{"compound": "Ga2SiO5", "space_group": "Pnma, orthorhombic", "method": "SevenNet-0 (machine-learned potential)", "minimum optical phonon frequency ω_min at the Γ point (imaginary modes negative) [cm-1]": 80.69}
{"compound": "alpha-Zr", "space_group": "P63/mmc", "system": "+3.38% shear strain between [0001] and [1-100]", "method": "CHGNet 0.3.0 (machine-learned potential)", "minimum optical phonon frequency ω_min at the Γ point (imaginary modes negative) [cm-1]": 47.76}
{"compound": "BaCl2", "space_group": "Pnma, orthorhombic", "system": "on the lattice of BaBr2", "method": "r²SCAN", "minimum optical phonon frequency ω_min at the Γ point (imaginary modes negative) [cm-1]": 22.99, "direction-averaged optical dielectric constant": 2.760, "long-wavelength index of refraction (isotropic average)": 1.661, "experimental value": "unstrained BaCl2 (α, Pnma): refractive index 1.736"}
{"compound": "SnZrBa2O6", "space_group": "P4/mmm, tetragonal", "system": "+3% uniaxial strain along [001]", "method": "PBEsol", "minimum optical phonon frequency ω_min at the Γ point (imaginary modes negative) [cm-1]": 80.62, "direction-averaged optical dielectric constant": 4.814, "long-wavelength index of refraction (isotropic average)": 2.194, "extraordinary minus ordinary refractive index": 0.008}
{"compound": "SnScSe2I", "space_group": "I-4m2, tetragonal", "method": "MACE-MPA-0 (machine-learned potential)", "minimum optical phonon frequency ω_min at the Γ point (imaginary modes negative) [cm-1]": 32.62}
{"compound": "MgAgCd2", "space_group": "Fm-3m", "method": "PET-OMat-S (machine-learned potential)", "minimum optical phonon frequency ω_min at the Γ point (imaginary modes negative) [cm-1]": 91.93}
{"compound": "B20 RuSi", "method": "PBEsol", "minimum optical phonon frequency ω_min at the Γ point (imaginary modes negative) [cm-1]": 162.7}
{"compound": "antifluorite K2O", "space_group": "Fm-3m", "system": "+1.6% uniaxial strain along [111], other dimensions held", "method": "LDA", "minimum optical phonon frequency ω_min at the Γ point (imaginary modes negative) [cm-1]": 160.0}